Sr2YbPaO6 in R-3m; r2SCAN; formation energy per atom -3.42 eV/atom
cubic ScMnPd2 in Fm-3m; r2SCAN; CIE 1976 lightness 65; a* value 3; b* (CIELAB color) -1; metric chroma C*ab 3
trigonal RbLiTeCl6 in P312; r²SCAN+rVV10; in-plane (ab) hole effective mass 25 m0; mh* along c 31 m0
triclinic FeGe(BO3)2 in P-1; r²SCAN+U shifted to the HSE06 gap; n (λ = 589 nm, E nearly ⊥ ab) 1.80; refractive index at 589 nm for light polarized at 36° to b 1.88; n(589 nm) at 6° from the a axis 1.89
monoclinic Sc5Ga5Al2 in C2/m; r2SCAN; single-crystal elastic constant C46 -7.1 GPa
stannite Cu2CdSnTe4; r²SCAN+rVV10; energy separation ΔE to the next valence band 0.00 eV
Hf4SiC2Sb in P-6m2; r2SCAN; worst-axis resistivity scaling figure of merit ρ0 × λ 20.6 ×10⁻¹⁶ Ω m²
tetragonal TaNb2Mo in I4/mmm; r2SCAN; number of electrons in occupied 5d states per Ta atom 3.9; normalized first moment of the occupied Ta 5d projected density of states about EF -1.82 eV; number of electrons in occupied 4d states per Nb atom 4.2; normalized first moment of the occupied Nb 4d projected density of states about EF -1.76 eV; number of electrons in occupied 4d states per Mo atom 5.3; normalized first moment of the occupied Mo 4d projected density of states about EF -1.92 eV
monoclinic Ti8O2N3 in C2/m; r2SCAN; number of electrons in occupied 3d states per Ti atom 2.7; normalized first moment of the occupied Ti 3d projected density of states about EF -2.42 eV; number of electrons in occupied 2p states per O atom 4.9; normalized first moment of the occupied O 2p projected density of states about EF -7.66 eV; number of electrons in occupied 2p states per N atom 4.1; normalized first moment of the occupied N 2p projected density of states about EF -5.69 eV
TiCoGe in P-62m; r2SCAN; absorptive part ε2 of the interband dielectric function averaged from 800 to 2500 nm 20
monoclinic La2IrSi in P21/m; r2SCAN; reflectance at a wavelength of 450 nm 45 %; reflectance at a wavelength of 550 nm 48 %; reflectance at a wavelength of 633 nm 46 %; reflectance at a wavelength of 650 nm 47 %
monoclinic Sc2Ti2C3 in C2/m; r2SCAN; Vzz(Sc) -3.41 ×10²¹ V/m²; Sc-site field-gradient asymmetry parameter 0.31; abs(CQ) for Sc 18.1 MHz; highest Sc NQR frequency 3.85 MHz; Vzz(Ti) 5.08 ×10²¹ V/m²; Ti-site field-gradient asymmetry parameter 0.12
orthorhombic TiMo3 in Immm; r2SCAN; shear elastic modulus 86.3 GPa; Young's modulus (Y) 230 GPa; Poisson ratio (ν) 0.33; mass density 8.93 g/cm³; bulk modulus 226 GPa; elastic anisotropy (universal index) 0.56
tetragonal SrYb2SbBr3 in P4/mmm, antimony-121 Mössbauer spectra; r²SCAN+rVV10; δIS (Sb, rel. to InSb) 1.80 mm/s; Sb quadrupole coupling constant 1.70 mm/s; Vzz(Sb) -3.89 ×10²¹ V/m²; Sb-site field-gradient asymmetry parameter 0.00
tetragonal FeCoIr2Be2Si2 in P-4m2; r2SCAN; CIE 1976 lightness 73; a* value -1; b* (CIELAB color) 2; metric chroma C*ab 2
MoRh6In in P4/mmm; r2SCAN; number of electrons in occupied 5p states per In atom 2.1; normalized first moment of the occupied In 5p projected density of states about EF -3.72 eV
orthorhombic Ti2PdPt5 in Pbam; r2SCAN; cell volume per atom 15.0 Å3/atom
monoclinic osmium(VIII) oxide in C2/c; r²SCAN+rVV10; electron effective mass along b 2.2 m0; electron mass 16° off the c-axis 2.3 m0; electron eff. mass (16° off the (100) normal) 4.5 m0
trigonal TiSnS2 in P3m1; r²SCAN+rVV10; reflectance at a wavelength of 450 nm 42 %; reflectance at a wavelength of 550 nm 51 %; reflectance at a wavelength of 633 nm 53 %; reflectance at a wavelength of 650 nm 52 %
tetragonal Pd2ZnAl3 in P4/mmm; r2SCAN; formation energy per atom -0.59 eV/atom
tetragonal Ca2Pt4Ga3Ge in P-4m2; r2SCAN; cell volume per atom 18.6 Å3/atom
Ac2MgSnS6 in P21/c, 119Sn Mössbauer spectrum; r2SCAN; isomeric shift of Sn referred to CaSnO3 or SnO2 1.08 mm/s; tin quadrupole splitting Δ -0.51 mm/s; Vzz(Sn) 6.14 ×10²¹ V/m²; Sn-site field-gradient asymmetry parameter 0.18
rhombohedral Ca2YAg9 in R-3m; r2SCAN; DOS(EF) 0.49 per eV per atom
orthorhombic Sr2ZnSbAs in Cmc21; r²SCAN+rVV10; conduction-band density-of-states effective mass 0.15 m0; effective density of states in the conduction band at 300 K 1.5e+18 per cm³; spacing of the two lowest CBs 0.64 eV; hole mass 0.40 m0; m*_DOS,h 0.60 m0; 300 K effective density of valence-band states NV 1.2e+19 per cm³